Computed values

Crystal & System & Theory & Remark & Final-state energy with products adsorbed, relative to reactants at infinite separation [eV] \\
\hline
pristine W(110) & reaction [C5H7O2]* + AlMe2(OiPr) → Me* + [C5H7O2]AlMe(OiPr)* (AlMe2(OiPr) = isopropoxodimethylaluminium) at a full inhibitor layer of acetylacetone (enol) (bound by Hacac → C5H7O2* + ½ H2; 2.7 per nm²), 1.48 nm² surface unit cell & r²SCAN+rVV10 & not checked against measurements & -0.69 \\